Simulation summary

We ran HSEsol on indium-site iron (site 2 of 5) in In₅N₂As₃ [Cm, monoclinic] (1 in 15) and found that its net μ_spin per cell is 4.386 μB and its largest single-site spin moment (m_max) is 3.682 μB.

We ran PBEsol on oxygen-site hydrogen in magnesite (MgCO₃) (1 in 18) and found that its net μ_spin per cell is 1 μB and its largest single-site spin moment (m_max) is 0.327 μB.

We ran PBE+D3(BJ) on tin-site vanadium in HfSnS₄ (hafnium tin sulfide) [P3̄m1, trigonal] (1 in 4) and found that its net μ_spin per cell is 1.045 μB and its largest single-site spin moment (m_max) is 0.860 μB.

We ran r2SCAN+rVV10 on aluminum-site cadmium (site 3 of 3) in ordered In₀.₅Al₀.₅N [Cm, monoclinic] (16.7% Cd) and found that its net μ_spin per cell is 1 μB and its largest single-site spin moment (m_max) is 0.205 μB.

We ran PBEsol on a neutral arsenic vacancy (next to 3 Al and 1 In) in InGaAlAs₃ (indium gallium aluminum arsenide) [P3m1, trigonal] (24-atom cell) (remark: doubtful: the moment doesn't fit the electron count, so bands are partly filled on this k-mesh) and found that its net μ_spin per cell is 0.561 μB and its largest single-site spin moment (m_max) is 0.031 μB.

When molybdenum-site antimony in molybdenite (MoS₂) [P6₃/mmc, hexagonal] (12.5% Sb) is calculated with PBE (remark: doubtful), the net μ_spin per cell is 0.109 μB and the largest single-site spin moment (m_max) is 0.020 μB.

When neutral boron at an interstitial site in L12 Fe₃Ni (32-atom cell) is calculated with PBEsol (remark: doubtful), the net μ_spin per cell is 46.03 μB.

When a neutral scandium vacancy (site 2 of 2) in Sc₄YN₅ (scandium yttrium nitride) [C2/m, monoclinic] (50-atom cell) is calculated with r2SCAN+D3(BJ) (remark: doubtful), the net μ_spin per cell is 1 μB.

When Mn substituting for Na (site 2 of 2) in Na2TaNbO6 [R3] (1 in 6) is calculated with PBE (remark: doubtful: the moment doesn't fit the electron count, so bands are partly filled on this k-mesh), the net μ_spin per cell is 4.747 μB and the largest single-site spin moment (m_max) is 4.449 μB.

We ran LDA on a neutral bromine antisite on the silicon site in Sr₄SiIBr₃ [P4̄3m, cubic] (36-atom cell) (remark: doubtful) and found that its net μ_spin per cell is 0.248 μB and its largest single-site spin moment (m_max) is 0.007 μB.

When a neutral arsenic vacancy (next to 1 Al and 3 In) in In₂AlPAs₂ [P3m1, trigonal] (24-atom cell) is calculated with AM05 (remark: doubtful: the moment doesn't fit the electron count, so bands are partly filled on this k-mesh), the net μ_spin per cell is 0.553 μB and the largest single-site spin moment (m_max) is 0.055 μB.

When a neutral aluminum vacancy in spinel CdAl₂O₄ (28-atom cell) is calculated with PBE, the net μ_spin per cell is 3 μB and the largest single-site spin moment (m_max) is 0.362 μB.

We ran revTPSS on oxygen-site nitrogen (next to 1 Mg and 3 Zn) in ordered Mg₀.₅Zn₀.₅O [P3m1, trigonal] (8.33% N) and found that its net μ_spin per cell is 1 μB and its largest single-site spin moment (m_max) is 0.465 μB.

We ran HSE06 on Pb substituting for In (next to 1 In and 3 Te) in In3GaTe2Se2 [P3m1] (1 in 12) (remark: doubtful) and found that its net μ_spin per cell is 0.495 μB and its largest single-site spin moment (m_max) is 0.095 μB.

We ran PBE on a neutral Cd interstitial in CaCd2As2 [P-3m1] (30-atom cell) (remark: doubtful) and found that its net μ_spin per cell is 0.203 μB and its largest single-site spin moment (m_max) is 0.037 μB.

We ran rSCAN on Ga substituting for Si (site 1 of 2) in SnGe3Si2N8 [Pm] (1 in 4) (remark: doubtful) and found that its net μ_spin per cell is 0.992 μB.